Computed values

crystal & symmetry & system & functional & remark & result \\
\hline
NbAs & I41md & free-standing 2.95 nm thick (001) film, 20 atomic layers, unlike faces with the top one Nb-terminated, with 8.3 O atoms/nm² adsorbed in an ordered layer on the top face & RPBE on rescaled r²SCAN geometries & this method missed its lab check on elements' work functions & work function (mean of the top and bottom faces) 5.02 eV \\
amorphous Ga-Zn mixed oxide with a molar Ga-to-Zn ratio of 1:2 & - & Zn atom (bonded to 4 O at 1.91 to 2.00 Å), quenched structure 3, no defects & r²SCAN with semicore states & such values missed their lab check; a learned potential made the glass & quadrupole coupling C_Q of ⁶⁷Zn 16.0 MHz \\
clean h-La2O3(0001) surface & - & ordered monolayer of the phosphonic acid C6H7O3P (R-PO(OH)2 → RPO3H* + H*, R = phenyl, H* on a surface anion), molecular coverage 4.99 nm⁻², 2 per periodic cell & BEEF-vdW on rev-vdW-DF2 geometries & not checked against measurements; protons moved, so the layer isn't quite the equation's product; includes a rearrangement of the surface & reaction energy per molecule (from the uncoated surface and the gas, negative if favourable) -2.05 eV \\
tungsten carbide (WC) & P-6m2 & dissolved Ca, Δμ_i ≤ 0 and vacancy E_f ≥ 0 as the only bounds on the rich limits, no limits from other compounds & DFT-r2SCAN & this method missed its lab check; may not be converged with the cell's size; this route is in doubt & equilibrium activation energy of diffusion by W vacancies, from its most stable site (W-rich) 9.38 eV; equilibrium activation energy of diffusion by W vacancies, from its most stable site (C-rich) 8.92 eV \\
CH3CHOH on ruthenium(0001) with a Me-amd precoverage of 3.1 per nm² & - & 1.59 nm² cell, Me-amd: N,N'-dimethylacetamidinate & rev-vdW-DF2 & this method missed its lab check on clean surfaces & formation energy (against CH4(g), H2O(g) and H2(g)) 2.16 eV \\
Al & Fm-3m & kink in the A step (close-packed, with a square microfacet) on the (111) surface, unreconstructed (15 13 23) stepped surface with a kink every 12.8 Å and 9.3 Å terraces, averaged across the Al atoms having 7 neighbors inside a 3.41 Å radius & DFT-PBEsol & - & outward displacement from the bulk site (normal to the vicinal surface) -0.05 Å; mean change in its bond lengths from the bulk -1.2 % \\
Si & Fd-3m & N on Si's site at the extrinsic stacking fault on (111), 0 charge state, its own carrier present, heavy-doping regime & HSE06 on r²SCAN geometries (VASP) & not checked against measurements; the cell has little or no gap & segregation energy (on the site nearest the fault plane, negative if bound) -0.057 eV; segregation energy (on the lowest site near the fault, negative if bound) -0.067 eV \\
single Fe atom adsorbed on Ag(100) & - & - & transition-state theory on RPBE with r²SCAN+rVV10's prefactor & the same calculation in r2SCAN+rVV10 missed its lab check on barriers; the prefactor is assumed, and may be tenfold off & rate per path of exchange with a surface atom (25 °C) 1.3e+08 s⁻¹; rate per path of exchange with a surface atom (100 °C) 1e+09 s⁻¹; rate per path of exchange with a surface atom (250 °C) 1.1e+10 s⁻¹; rate per path of exchange with a surface atom (400 °C) 4.1e+10 s⁻¹ \\
otherwise adsorbate-free InN(10-10) surface & - & reaction Al(CH3)3(g) + NH2* → NH(Al(CH3)2)* + CH4(g) (exchange with a surface group; the two bonds swap partners) at a surface In atom, H* on an N next to the site, 1.61 nm² cell & r²SCAN+rVV10 & the surface rearranged as it relaxed & zero-point correction to the activation barrier (from the adsorbed state) -0.14 eV; zero-point correction to the transition-state energy (relative to the separated reactants) -0.07 eV; zero-point correction to the adsorption energy before reaction 0.07 eV; zero-point correction to the reaction energy (from the separated reactants to the separated products) 0.00 eV \\
ferroelectric LiTaO3 & - & C_i, chemical potentials referenced to the elemental phases & DFT-HSE06 & a lower state may be missing; not checked against measurements & formation energy with Fermi level in mid gap 0.33 eV \\
BCl3 adsorbed on bare ZrN(100) & - & coverage 0.73 per nm², intact & r²SCAN+rVV10 & - & deformation energy of the surface 0.56 eV; deformation energy of the adsorbate 3.17 eV; interaction energy of the deformed adsorbate and surface -6.81 eV; nonlocal dispersion term of the adsorption energy -0.44 eV; zero-point energy change on adsorption 0.01 eV; highest harmonic wavenumber of the adsorbate 1027 cm-1 \\
cluster of 6 gold atoms on hydroxylated monoclinic HfO2(-111) with terminal and bridging OH densities of 2.3 and 2.3 per nm² & - & - & r²SCAN+rVV10 & this method missed its lab check; reactions weren't searched for, so a lower one may exist & energy of a form that breaks surface bonds, relative to the lowest intact form -0.65 eV \\
polar Pca2_1 Hf0.5Zr0.5O2(001) slab between the (110) faces of two tungsten electrodes shorted together & - & 8 cation planes thick, ordered alloy, bcc W strained to fit the film, abrupt single-domain model, polarization counted from cubic fluorite, with 1/2 O removed for each outermost cation at its top interface, polarized away from the top interface & r²SCAN+rVV10 & not checked against measurements & out-of-plane electric field in the film (negative if it opposes the polarization) 2.9 MV/cm \\
cleavage of the Zr–O bond by H2O2 (O–O bond retained) in water for the ZrF3-OZr(OH)3 cluster model of ZrO2 & - & 3 additional explicit water molecules, 1 M etchant, pathway in which the metal first binds the incoming group & r²SCAN-D4/SMD//B3LYP-D4 & this method missed its lab check; includes the metal's uptake of water; the metal may hold too few waters; forms with a further bridge, which can be much lower, were left out & Gibbs energy of the fourth transition state relative to the separated reactants (Zr-O breaks, 25 °C) -77.8 kJ/mol \\
hafnium zirconium oxide (HfZrO4) & Cmmm & Pd_Hf & DFT-r2SCAN & this charge state isn't settled & Bader charge of the Pd atom (defect charge +2) 1.52 e \\
vanadium nitride (V2N) & P-31m & Bi_N, most stable of the symmetry-inequivalent sites & PBEsol on r²SCAN geometries & not checked against measurements & solution energy (against bulk Bi and N2) 11.01 eV \\
β-phase PbF2(111) & - & ligand transfer F* + SiHCl(CH3)2 → Cl* + SiHF(CH3)2, which hands Cl to a top Pb atom (originally bonded to 7 F), in-plane supercell area: 1.35 nm2 & ωB97M-V//r²SCAN+rVV10 & not checked against measurements & energy of the most strongly bound state found (relative to the separated reactants) -1.44 eV \\
amorphous In-Ga mixed oxide with a molar In-to-Ga ratio of 1:2 & - & Ga atom (bonded to 4 O at 1.77 to 1.93 Å), quenched structure 7, no defects & LAK on r²SCAN geometries & such values missed their lab check; a learned potential made the glass & quadrupole coupling C_Q of ⁷¹Ga -21.6 MHz \\
adsorbate-free InP(110) & - & reaction H2Se(g) → SeH* + H* (dissociative adsorption; SeH goes to the In atom and H to the P atom) at two bonded surface atoms (bare In and bare P), 1.47 nm² simulation cell & RPBE//r²SCAN+rVV10 & not checked against measurements & adsorption energy before reaction (negative if bound) -0.34 eV; reaction energy (from the separated reactants to the product) -0.81 eV \\
adsorbate-free Co(0001) & - & Cl atom (bonded to 3 Co of the surface; one of 2 alike) of the adsorbed product of the step TiCl3* → TiCl2* + Cl* (earlier: TiCl4 dissociates at its bond to Cl), at a coverage of 1.19/nm² & r²SCAN ΔSCF on r²SCAN+rVV10 geometries & not checked against measurements; the product may have lower forms & core-level Cl 2p3/2 binding-energy shift (relative to Cl bonded to Ti in gaseous TiCl4, after adding the adsorbate-free surface's work function) -2.39 eV; initial-state part of the Cl 2p3/2 shift (relative to Cl bonded to Ti in gaseous TiCl4, after adding the adsorbate-free surface's work function) 0.27 eV; final-state (screening) part of the Cl 2p3/2 shift (relative to Cl bonded to Ti in gaseous TiCl4, after adding the adsorbate-free surface's work function) -2.66 eV \\
dissociation of adsorbed SiHCl3 into adsorbed SiCl3 and H on the I-covered, Si-terminated Mo3Si(110) surface (5.9 I nm⁻²) & - & periodic surface cell of 1.35 square nanometres & rev-vdW-DF2 & the barrier may be too high, as the path starts above the reactants' lowest state; the layer rearranges into a higher form than its reference, and a lower one may exist & Si-H distance in the transition state (breaking bond) 1.63 Å; magnitude of the transition state's imaginary frequency (rigid slab) 131 cm-1; net Bader charge on the adsorbate in the transition state -0.22 e; zero-point correction to the forward barrier -0.06 eV \\
MeOH adsorbed on bare tetragonal SrTiO3(001), SrO-ended & - & coverage 0.83 per nm², reacted: split into CH3O (on Sr) and H (on O), 1 O-H bond opened & ωB97M-V//r²SCAN+rVV10 & not checked against measurements; the real surface's reconstruction is left out & reactive adsorption energy from the gas (negative if exothermic) -1.51 eV \\
monoclinic As2Se3 & - & Te_Se, Wyckoff position 4e, coordinated by 2 As at 2.45 Å on average & DD-RSH-CAM & this charge state isn't settled & distance from the Te atom to its nearest neighbour, Se (charge +2) 2.59 Å; displacement of the Te atom from the lattice site (charge +2) 0.72 Å; distance from the Te atom to its nearest neighbour, As (charge +1) 2.65 Å; displacement of the Te atom from the lattice site (charge +1) 0.30 Å; distance from the Te atom to its nearest neighbour, As (charge 0) 2.63 Å; displacement of the Te atom from the lattice site (charge 0) 0.22 Å \\
La:Hf0.5Zr0.5O2 in the antipolar Pbca phase, 12.5 cation% La, with compensating V_O on 3.12% of O sites & - & lattice-matched to the polar phase's (111) plane under 0% biaxial strain, own minimum-energy orientation, cation disorder from a single Hf14Zr14La4O62 SQS & r²SCAN+rVV10 & - & mean Bader charge of La 2.15 e; mean Bader charge of Hf 2.72 e; mean Bader charge of Zr 2.67 e; mean Bader charge of O -1.36 e \\